## polar orthorhombic (Pca21) Hf0.5Zr0.5O2 with Ga on 6.25% of the cation sites and compensating vacancies on 1.56% of the O sites, clamped to the polar phase's (111) plane at -1% biaxial strain, in its own lowest orientation, one quasi-random Hf15Zr15Ga2O63 cell
GGA-PBEsol results
remark: not checked against measurements
shortest edge length of the pseudo-cubic unit cell: 5.012 Å
intermediate-length cell edge in the pseudocubic setting: 5.034 Å
longest cell edge in the pseudocubic setting: 5.212 Å

## polar Pca2₁ phase of Hf0.5Zr0.5O2 with 6.25 cat.% La and compensating vacancies on 1.56% of O sites, epitaxial constraint: polar phase (001), biaxial strain +1%, orientation of lowest energy for this phase, 1 SQS, Hf15Zr15La2O63
GGA-PBEsol results
remark: not checked against measurements
shortest edge length of the pseudo-cubic unit cell: 5.038 Å
intermediate-length cell edge in the pseudocubic setting: 5.111 Å
longest cell edge in the pseudocubic setting: 5.324 Å

## tetragonal (P42/nmc) Hf0.5Zr0.5O2:Ta,N with Ta at a cation-site fraction of 6.25% and N at an anion-site fraction of 3.12%, fully relaxed, single Hf15Zr15Ta2O62N2 SQS
r2SCAN+rVV10 results
remark: not checked against measurements
shortest edge length of the pseudo-cubic unit cell: 5.064 Å
intermediate-length cell edge in the pseudocubic setting: 5.067 Å
longest cell edge in the pseudocubic setting: 5.207 Å

## P21/c ZrO2 with 6.25% of the cations replaced by Ti, epitaxial constraint: polar phase (001), biaxial strain 0%, orientation of lowest energy for this phase, 1 SQS, Zr30Ti2O64
r²SCAN results
remark: not checked against measurements
shortest edge length of the pseudo-cubic unit cell: 5.053 Å
intermediate-length cell edge in the pseudocubic setting: 5.286 Å
longest cell edge in the pseudocubic setting: 5.288 Å

## ZrO2:Al,Y (P21/c monoclinic), Al on 6.25% and Y on 6.25% of cation sites, compensating vacancies on 3.12% of O sites, fully relaxed, single Zr28Al2Y2O62 SQS
r2SCAN+rVV10 results
remark: not checked against measurements
shortest edge length of the pseudo-cubic unit cell: 5.163 Å
intermediate-length cell edge in the pseudocubic setting: 5.200 Å
longest cell edge in the pseudocubic setting: 5.303 Å

## antipolar orthorhombic (Pbca) ZrO2 with Si on 6.25% of the cation sites, with the dopants filling adjacent cation planes in turn, normal to the polar phase's c axis, supercell of Zr30Si2O64, σ_ij = 0 for all components
GGA-PBEsol results
remark: not checked against measurements
shortest edge length of the pseudo-cubic unit cell: 5.019 Å
intermediate-length cell edge in the pseudocubic setting: 5.068 Å
longest cell edge in the pseudocubic setting: 5.262 Å

## monoclinic polymorph of HfO2 (space group P21/c), coherent with the (101) plane of the polar phase at -1% biaxial strain, in its own most stable orientation
r2SCAN+rVV10 results
remark: not checked against measurements; the monoclinic phase is strongly distorted
shortest edge length of the pseudo-cubic unit cell: 4.968 Å
intermediate-length cell edge in the pseudocubic setting: 5.158 Å
longest cell edge in the pseudocubic setting: 5.483 Å

## centrosymmetric orthorhombic (Pbcn) HfO2 with Ga dopants on 12.5% and Ta dopants on 12.5% of the metal sites, fully relaxed, single Hf24Ga4Ta4O64 SQS
r²SCAN results
remark: not checked against measurements
shortest edge length of the pseudo-cubic unit cell: 4.847 Å
intermediate-length cell edge in the pseudocubic setting: 5.154 Å
longest cell edge in the pseudocubic setting: 5.700 Å